Simulation summary

r²SCAN predicts that the (010) facet of Ir₂RhMgO₈ in Immm (slab: large) has an adsorption energy of OH by r2SCAN of 0.43 eV.
r2SCAN+U predicts that O1-nickel(IV) oxide in P-3m1 has a volume of 10.3 Å³/atom.
r2SCAN+rVV10 gives the (001) surface of Na2(NH3)H2 in Cm a surface energy of 0.26 J/m2.
r²SCAN predicts that V₂O₅ (divanadium pentoxide) in P4/n has a net moment of 0.00 μB/atom.
r2SCAN+rVV10 gives Mo₃NbO₁₁ in Cm a net moment of 0.00 μB/atom.
r2SCAN+rVV10 predicts that the (10-1) facet of Ti₅Bi₂O₁₃ in P-1 has a surface energy of 1.23 J/m2.
r²SCAN gives the (112) facet of Ta₂AgLaO₇ in P4₁22 a surface energy of 1.35 J/m2.
r2SCAN+rVV10 gives CsK5Mg6F18 in Cmcm a density of 3.47 g/cm³, an energy above competing phases of 11 meV/atom and a cohesive energy of 4.68 eV/atom.
r²SCAN gives Ni₃CoSi₄ in R3 a net moment of 0.00 μB/atom.
r2SCAN+D4 predicts that Bi₃Sb₂I₂F₁₃ in Cc has a volume of 17.2 Å³/atom.
r²SCAN gives Pt6SnBi in Cmcm a volume of 17.5 Å³/atom.
r²SCAN gives CaNiBN in P4/nmm a mean surface energy of the equilibrium shape of 1.08 J/m², a share of the equilibrium shape on its main form of face of 57 %, a flatness of the equilibrium shape of 1.61, an elongation of the equilibrium shape of 1, a sphericity of the equilibrium shape of 0.85 and a formation energy of a 5 nm particle of -0.870 eV per atom.
r²SCAN predicts that Ta₂Zr₉C₁₀O₂ in P-3m1 has a density of 7.71 g/cm³, a cohesive energy of 7.75 eV/atom and a states at Fermi level of 0.209 per eV per atom.
r²SCAN predicts that MoVZr₄C₂N₂ in Pmma has a shear modulus of 155 GPa and a Young's modulus of 383 GPa.
r²SCAN gives GaTi₂Ge₂Sb in Cmcm a density of 6.88 g/cm³, an energy above competing phases of 90 meV/atom, a cohesive energy of 4.18 eV/atom and a states at Fermi level of 0.53 per eV per atom.
HSEsol gives Ga₃ZnLiAs₄ in I222 a net moment of 0.00 μB/atom.
PBEsol gives RuO₄ (ruthenium tetraoxide) in I-43m a net moment of 0.00 μB/atom.
r²SCAN gives the (30-1) facet of Ba₂Sr₃O₉ in C2 a surface energy of 0.57 J/m2.
HSE06 predicts that ordered Hf₀.₂₅Ti₀.₇₅O₂ in P-1 has a theoretical band gap of 4.76 eV.
r²SCAN gives TiMgCu₂O₄ in C2/c an energy of formation of -2.20 eV/atom.
HSE06 gives Lu₂SeS₂ in P3₁21 a theoretical least direct gap of 3.35 eV and a theoretical band gap with spin-orbit coupling of 3.02 eV.
r2SCAN+D4 gives V₃SbTe₂ in Cmcm a volume of 21.9 Å³/atom.
r2SCAN with the RPA's correction gives a neutral O vacancy in Pb2HfO6 in P42/mnm an energy of a vacancy of O with the RPA's correction of 3.14 eV.
r2SCAN, against HSE06's band edges gives a Hᵢ center in Ag₅CsTe₃ in P4₂/mnm a defect's donor level, below the conduction-band bottom of 0.23 eV, a defect's acceptor level, above the valence-band top of 0.36 eV, a defect's deepest level, from the nearer band edge of 0.23 eV and a formation energy of interstitial H⁺ at the valence-band top of 1.14 eV.
r²SCAN gives Mn₁₁CrP₂₃N in P1 (remark: the magnetic order is undecided) a net moment of 0.02 μB/atom.
r2SCAN+rVV10 predicts that the (102) surface of Cd3GeTe4 in I-42m has a surface energy of 0.25 J/m2.
HSE06 predicts that CuAu₇Se₈O₂₄ in P1 has a theoretical band gap with spin-orbit coupling of 1.26 eV.
r²SCAN gives GaCd₂Li₅Ge₂O₁₀ in P2₁ a bulk modulus of 86 GPa.
r²SCAN predicts that a Vac_Ru (q = 0) center in RuMg₂F₆ in P4₂/mnm (Ru-rich limit) has a defect formation energy of -1.87 eV.
r²SCAN gives the (110) facet of BAsO₄ (boron arsenate) in C222₁ an adsorption energy of H2O on a metal or metalloid ion of -0.78 eV.
r²SCAN gives SnTbGe in Cmcm (remark: 4f levels left out) a theoretical band gap of 0.00 eV.
r²SCAN gives the (120) facet of Zr₃Mg₂CaN₆ in Fddd a surface energy of 1.36 J/m2.